lead cadmium tin sulfide Pb2CdSnS4 (#166) by r2SCAN => theoretical density 6.572 g/cc, avg. NN distance rNN 2.871 angstrom, unit-cell parameter a 4.102 angstrom, cell parameter along the c axis 40.26 angstrom, mean distance between the sulfur site and the 6 closest atoms 2.904 angstrom
intermetallic MgAu5Ag2 (#139) by PET-OMAD-S (machine-learned potential) => minimum optical phonon frequency ω_min at the Γ point (imaginary modes negative) 54.65 cm^-1
lanthanum nickel palladium nitride La4NiPdN4 (#65) by SCAN => calculated E_gap 0.0 eV
C20H12I2N4O4 (#9) by rVV10 (remark: without LO-TO splitting) => top zone-centre optical mode 3151 cm^-1
C18H10Cl2 (#2), at 4 GPa by rev-vdW-DF2 => calculated E_gap 0.8 eV
gallium niobium oxide GaNbO4 (#12), +1.5% uniaxial strain along [100], other dimensions held by HSE06 => avg. NN distance rNN 1.881 angstrom, shortest center-to-vertex distance in the O coordination polyhedron 1.786 angstrom, maximum first-shell O–neighbour separation r_max 2.196 angstrom
Ga6AsP5 (#21), -1.6% uniaxial strain along [010] by PET-OMat-S (machine-learned potential) => strain-induced change in total energy 1.494 meV per atom, stress along the uniaxial loading direction (positive for tension) -1.355 GPa
intermetallic CoNiCuAl (#99), on the lattice of RuNiCuAl by r2SCAN+rVV10 => mean density of states in a window of roughly ±0.2 eV centred on EF 0.730 states/eV per atom, ⟨vF⟩ 2.757 10⁵ m/s, spin polarization near EF -52.64 %, max. atomic spin moment ms 1.931 Bohr magnetons
Ga4As3Bi (#215), +3% shear strain between [001] and [110] by HSE06 (remark: doubtful: the result may have an error that comes from the set-up or the analysis) => strain-induced change in total energy 4.180 meV per atom, stress in shear 1.668 GPa
WMn2Ge (P4/mmm), +0.75% biaxial strain in the (001) plane by PBEsol => calculated E_gap 0.0 eV
potassium ruthenium oxide KRuO3 (#14), +0.5% biaxial strain in the (001) plane by PBEsol (remark: doubtful: the cell isn't fully relaxed) => net spin moment 0.1 μB per atom
CePd2In (Fm-3m) by SevenNet-0 (machine-learned potential) (remark: without LO-TO splitting) => top zone-centre optical mode 106 cm^-1
indium hafnium selenide In2HfSe3 (#11) by HSE06 => calculated E_gap 0.5 eV
magnesium cadmium beryllium selenide Mg3Cd2BeSe6 (#156) by LDA => formation energy from the elements -0.9 eV atom⁻¹
In3AsSb2 (#164), P3m1 order with 17% unlike pairs by MS-PBEl (remark: doubtful: a label or description may not fit the structure that was computed) => calculated E_gap 0.0 eV
Y4Sc3 (I4/mmm) by PBEsol => atomic volume 28 A^3/atom
intermetallic RhNi4 (#139) by r2SCAN => aggregate compressional wave velocity VP 6.103 km s⁻¹, S-wave velocity of the polycrystalline material 3.323 km s⁻¹, Debye temperature from elastic constants 491.3 K
titanium niobium molybdenum sulfide Ti2NbMoS8 (#25), +2% uniaxial strain along [100] by rev-vdW-DF2 => atomic volume 19 A^3/atom
zirconium tantalum molybdenum carbide ZrTa2Mo2C5 (#12), +2% biaxial strain in the (100) plane by PBEsol => atomic volume 11 A^3/atom
NaScTe2 (P63/mmc) by HSE06 => calculated direct band gap 2.128 eV, hole effective mass mh* harmonically averaged over directions 0.300 m0
C5N4 (#161) by SCAN+rVV10 => calculated E_gap 6.5 eV
RuN4 (P-1) by MS1 (remark: doubtful: the average over energy may be far from the value at the Fermi level itself, and can even change the other way) => mean density of states in a window of roughly ±0.2 eV centred on EF 0.221 states/eV per atom
vanadium silver oxide V2AgO6 (#2) by PBEsol => max. atomic spin moment ms 0.401 Bohr magnetons, median photon energy hν for optical transitions 4.147 eV
Cu2SiSe3 (#14), +1.5% biaxial strain in the (001) plane by PBEsol => unit-cell parameter a 6.433 angstrom, lattice constant b 6.518 angstrom, cell parameter along the c axis 13.28 angstrom, theoretical density 5.322 g/cc, avg. NN distance rNN 2.336 angstrom, shortest center-to-vertex distance in the Si coordination polyhedron 2.256 angstrom [experiment: unstrained Cu2SiSe3 (β, monoclinic, Cc): density 5.237 g/cm³ (X-ray density)]
PtTi2Se2Te4 (#187) by PET-OMat-S (machine-learned potential) (remark: doubtful: it includes the strain energy of another functional's geometry) => formation energy from the elements -0.4 eV atom⁻¹
hafnium gallium carbide Hf6Ga2C (#123) by r2SCAN => mean density of states in a window of roughly ±0.2 eV centred on EF 0.734 states/eV per atom, shear modulus (VRH average) 72.18 GPa, Hill-averaged Young's modulus 183.9 GPa, elastic stiffness c11 242.3 GPa, elastic stiffness c12 82.81 GPa, elastic stiffness c13 94.12 GPa
Mo2ReS4Se2 (#8), +1.5% biaxial strain in the (001) plane, other dimensions held by r2SCAN+D3(BJ) (remark: doubtful: the average over energy may be far from the value at the Fermi level itself, and can even change the other way) => mean density of states in a window of roughly ±0.2 eV centred on EF 0.531 states/eV per atom
intermetallic PdAg2Cu3Sn6 (#156), +2% uniaxial strain along [0001], other dimensions held by PET-OMAD-S (machine-learned potential) => strain-induced change in total energy 3.171 meV per atom, stress along the uniaxial loading direction (positive for tension) 2.469 GPa
Cs2SiS3 (#12), +1% uniaxial strain along [100] by HSE06 => electron band mass 1.33 m0
CdHg3STe3 (#25) by HSE06 (remark: doubtful: it includes the strain energy of another functional's geometry) => formation energy from the elements -0.3 eV atom⁻¹
intermetallic Fe8Au (#71), spins ferromagnetic by HSE06 => mean density of states in a window of roughly ±0.4 eV centred on EF 0.396 states/eV per atom, spin polarization near EF -48.46 %, max. atomic spin moment ms 3.102 Bohr magnetons
intermetallic CuPtNi2Al2 (#38), +0.8% uniaxial strain along [001] by HSE06 => mean density of states in a window of roughly ±0.2 eV centred on EF 0.296 states/eV per atom, strain-induced change in total energy 0.343 meV per atom, stress along the uniaxial loading direction (positive for tension) 1.050 GPa